Simulation summary

When Ag2Fe2SeS3 (space group P2_1) is calculated with r²SCAN, the ρ_calc is 4.83 g/cm^3, the formation energy with respect to competing phases is 2 meV atom⁻¹ and the cohesive energy (E_coh) is 3.72 eV atom⁻¹.
We ran GGA-PBE on LiCuMoO4 (space group I-4) and found that its ρ_calc is 3.88 g/cm^3, its formation energy with respect to competing phases is 51 meV atom⁻¹ and its cohesive energy (E_coh) is 5.11 eV atom⁻¹.
When sodium manganese trichloride (NaMnCl3) (space group R-3) is calculated with r2SCAN+U, the ρ_calc is 2.62 g/cm^3 and the formation energy with respect to competing phases is 5 meV atom⁻¹. In experiments on NaMnCl3 (R-3), the density is 2.62 g/cm³ (ilmenite type, 293 K, immersion in toluene).
We ran r2SCAN+rVV10 on Mn4Rh5Sb (space group C2/m) and found that its ρ_calc is 9.90 g/cm^3, its formation energy with respect to competing phases is -2 meV atom⁻¹, its cohesive energy (E_coh) is 5.09 eV atom⁻¹ and its density of states at the Fermi level is 0.34 per eV per atom.